According to r²SCAN, Y4O4Se3 (Amm2, orthorhombic) has a heat of formation of -3.1 eV/atom.
According to r2SCAN+rVV10, HfSnO3 (R-3, rhombohedral) has a heat of formation of -2.8 eV/atom.
At the r²SCAN level, Sr4(CN2)N2 (Pnma, orthorhombic) shows a heat of formation of -0.8 eV/atom.
According to r2SCAN+U, Ba5Cr5O14 (C2/m, monoclinic) has a heat of formation of -2.7 eV/atom.
At the r2SCAN+U level, Sr8V6O19 (C2, monoclinic) shows a heat of formation of -2.9 eV/atom.
At the r²SCAN level, BaMgMo2O8 (P-3m1, trigonal) shows a heat of formation of -2.6 eV/atom.
According to r2SCAN+rVV10, InGaP2S8 (P222) has a heat of formation of -0.4 eV/atom.
At the r2SCAN+rVV10 level, LuTe3 (Cmcm) shows a heat of formation of -0.9 eV/atom.
According to r2SCAN+rVV10, KInTe2 (I4/mcm, tetragonal) has a heat of formation of -0.9 eV/atom.
According to r²SCAN, Rb2CaH4 (I4/mmm, tetragonal) has a heat of formation of -0.4 eV/atom.
At the r2SCAN+U level, YCrSbO6 (P-31c, trigonal) shows a heat of formation of -2.5 eV/atom.
According to r2SCAN+rVV10, Ba2SiTe4 (P21/m) has a heat of formation of -1.3 eV/atom.